DFT results

Task: estimate the PBEsol result for Ga2NAs (P-4m2) (cell parameters taken from Ga2NP).
Answer: Hill-averaged shear modulus GH 36.81 GPa, Young's modulus (Voigt–Reuss–Hill average) 101.5 GPa, second-order elastic constant C11 165.0 GPa, second-order elastic constant C12 142.2 GPa, second-order elastic constant C13 115.3 GPa and second-order elastic constant C33 178.3 GPa

Task: estimate the LDA result for Ta2VC3 (I4/mmm) (biaxial ε∥ = -0.75%, (001) plane).
Answer: atomic volume 10 Å3/atom

Task: estimate the GFN1-xTB (tight binding) result for Ga3Al3NAs5 (Pmm2) (remark: without LO-TO splitting).
Answer: highest-frequency Γ mode without LO–TO splitting 381 1/cm

Q: What does PBEsol+U give for Cu2ZnSiTe4 (I-42m)?
A: The hole effective mass mh* harmonically averaged over directions is 0.166 mₑ.

Task: estimate the PET-OMat-S (machine-learned potential) result for ZrTiV2Co4Si4 (Pm) (biaxial ε∥ = -1%, (001) plane).
Answer: E_strained − E_unstrained 2.366 meV per atom and mean in-plane stress σ∥ (positive = tensile) -2.960 GPa

Task: estimate the r2SCAN result for a sheet of In5GaSe6 (+1.5% in-plane biaxial strain).
Answer: calculated bandgap energy 1.6 eV

Task: estimate the HSE06 result for Cd3SeTe2 (I-4m2).
Answer: calculated min. direct gap 1.212 eV

Q: What does WC give for CoCu (P-6m2)?
A: The magnetic moment per atom is 0.8 μB per atom.

Q: What does PBE give for InAl2P2As (P3m1) (+3.38% shear strain between [1-100] and [11-20])?
A: The lowest optical-branch frequency at the BZ center (negative for an imaginary mode) is 54.90 1/cm.

Q: What does PBE give for InVCSn (P3m1)?
A: The atomic volume is 20 Å3/atom.

Task: estimate the PBE result for SnCd6SeTe6 (Cm) (cell parameters taken from SnGe6SeTe6).
Answer: average nearest-neighbor distance ⟨dNN⟩ 2.927 Å

Q: What does optB88-vdW give for a sheet of Pt3Ge5S3Se5 (remark: doubtful)?
A: The workfunction is 4.3 eV.

Task: estimate the PBE result for Ru3Ni (Pmmm) (biaxial ε∥ = -1%, (001) plane).
Answer: mean density of states in a window of roughly ±0.2 eV centred on EF 1.214 states/eV per atom, mean Fermi velocity ⟨vF⟩ 3.769 10⁵ m/s, E_strained − E_unstrained 4.748 meV per atom and mean in-plane stress σ∥ (positive = tensile) -5.838 GPa

Task: estimate the PBEsol result for TiMoN2 (P-6) (+1.5% biaxial strain in the (0001) plane).
Answer: atomic volume 10 Å3/atom

When In0.5Ga0.5P (alloy, F-43m) is measured, the band gap is 1.9 eV (298 K, direct, random alloy (disordered Ga/In)).
Q: What does GW (G0W0@PBE) give for CuAu-type In0.5Ga0.5P?
A: The calculated min. direct gap is 1.428 eV.

Task: estimate the WC result for HfSi2 (P6/mmm) (remark: doubtful: it includes the strain energy of another functional's geometry).
Answer: relative energy E_rel (reference: Fddd structure) 373.8 meV per atom

Experiment gives unstrained Mn2N (orthorhombic, Pbcn) an ordered moment of 1.6 μB (for Mn, 120 K).
Task: estimate the r2SCAN result for zeta-Mn2N (under uniaxial strain of +2.4% in the [001] direction).
Answer: mean density of states in a window of roughly ±0.4 eV centred on EF 0.453 states/eV per atom, spin polarisation near the Fermi level -8.61 % and maximum site-projected spin moment 2.636 Bohr magnetons

Task: estimate the PBE result for Mg5Zn3S7Se (P3m1).
Answer: atomic volume 22 Å3/atom

Q: What does MACE-MPA-0 (machine-learned potential) give for NaLiTa2Se6 (Cmmm)?
A: The lowest optical-branch frequency at the BZ center (negative for an imaginary mode) is -149.0 1/cm.

Q: What does MACE-MPA-0 (machine-learned potential) give for Mg2LaSbO6 (R-3)?
A: The Hill-averaged shear modulus GH is 74.21 GPa, the Young's modulus (Voigt–Reuss–Hill average) is 187.8 GPa, the second-order elastic constant C11 is 251.6 GPa, the second-order elastic constant C12 is 97.96 GPa, the second-order elastic constant C13 is 70.31 GPa and the second-order elastic constant C33 is 225.3 GPa.

Q: What does rSCAN give for ScGe2InTe5 (P3m1)?
A: The mean density of states in a window of roughly ±0.2 eV centred on EF is 0.375 states/eV per atom.

Task: estimate the optB88-vdW result for α-Sn (Fd-3m) (at 6 GPa).
Answer: mean density of states in a window of roughly ±0.2 eV centred on EF 0.035 states/eV per atom

Q: What does PBEsol give for KSbCuO3 (Imm2)?
A: The atomic volume is 14 Å3/atom.

Q: What does PBEsol give for Sr3ZrOsO7 (I4mm)?
A: The a-axis lattice constant is 4.000 Å, the c lattice constant is 20.70 Å, the volumetric mass density is 6.580 g/cm^3 and the average nearest-neighbor distance ⟨dNN⟩ is 2.141 Å.

Q: What does PBE+U give for LaYFe2O6 (Pmc21)?
A: The atomic volume is 12 Å3/atom.

Task: estimate the PBE result for a sheet of GeI2 (on the lattice of SnI2) (remark: without LO-TO splitting).
Answer: highest-frequency Γ mode without LO–TO splitting 150 1/cm

Q: What does r2SCAN give for LiSnN (P63mc)?
A: The calculated bandgap energy is 1.2 eV.

Task: estimate the PBEsol result for Ga5AlN6 (P3m1) (biaxial ε∥ = -1.2%, (0001) plane).
Answer: out-of-plane strain normal to (0001) 0.587 %

Q: What does PBEsol give for GeSi9 (Cm) (-2% uniaxial strain along [010])?
A: The atomic volume is 20 Å3/atom.

Task: estimate the PBE result for full-Heusler VNi2Sn (remark: not the ground state).
Answer: maximum site-projected spin moment 0.712 Bohr magnetons

Task: estimate the LDA result for WTiS2Se2 (P-6m2).
Answer: mean density of states in a window of roughly ±0.2 eV centred on EF 0.236 states/eV per atom

Q: What does PBEsol give for In2Ga2SeTe3 (Fmm2) (+2.4% biaxial strain in the (001) plane)?
A: The atomic volume is 28 Å3/atom.